Simulation summary

According to PBEsol, the band of the Hf-N stretch of N bonded to two C and Hf (mixed with the skeletal bend at N bonded to two C and Hf; N-C stretch of CH2 bonded to C and N; the lower in wavenumber of 2 such; 2 modes per cell) at the reacting site before the step O-H* + O-Hf(NEtMe)3* → (O)2Hf(NEtMe)2* + HNEtMe (earlier: Hf(NEtMe)4 binds at O-H and loses NEtMe as HNEtMe) on amorphous SiO2 with 4.1 OH/nm² (cell covering 1.5 square nanometres) (remark: not checked against measurements; one small patch, and a learned potential made the glass) has an infrared intensity (per cell, field normal to the surface) of 2.9 km/mol.